* beta-Si3N4 (P63/m), Sb on Si's site, charge 0, spin 1/2, about Cs symmetry, nucleus: N with 3 Si at 1.71 to 1.74 Å, 4.54 Å from the atom with the most spin, mean of 2 alike: DD-PBE0 on HSE06 geometries (remark: this charge is never the stable one) ¹⁴N Fermi contact hyperfine constant 4.88 MHz, ¹⁴N dipolar HFCC A_dip (A∥ = A_iso + 2A_dip) 0.42 MHz, ¹⁴N quadrupole coupling constant e²qQ/h -2.08 MHz, local spin population from Voronoi analysis 0.009 electrons
* GaN (gallium(III) nitride), N_i defect, charge 0, spin 1/2, about Cs symmetry, nucleus: N with 4 Ga at 1.92 to 1.97 Å, 3.77 Å from the atom with the most spin, mean of 2 alike: r2SCAN on HSE06 geometries (remark: in a test radical the isotropic part was over 25% off the all-electron value) ¹⁴N Fermi contact hyperfine constant 5.86 MHz, ¹⁴N dipolar HFCC A_dip (A∥ = A_iso + 2A_dip) 1.46 MHz